DFT results

1. gas-phase reaction Cd(OtBu)2 → Cd(OtBu) + OtBu: PBE0-D3(BJ) Cd-L bond length in the reactant (L = leaving ligand, bound through O) 1.966 Å, Σ(Wiberg-Mayer bond orders) to the leaving ligand 0.48, inverse compliance constant of the breaking bond 278 N/m, q_Bader(LG), reactant (LG = leaving group) -0.58 e, electronic dissociation energy to unrelaxed fragments 292 kJ/mol
2. gas-phase reaction Cd(OH)2 → Cd(OH) + OH: PBE0-D3(BJ) Cd-L bond length in the reactant (L = leaving ligand, bound through O) 1.958 Å, Σ(Wiberg-Mayer bond orders) to the leaving ligand 0.52, inverse compliance constant of the breaking bond 301 N/m, q_Bader(LG), reactant (LG = leaving group) -0.58 e, electronic dissociation energy to unrelaxed fragments 342 kJ/mol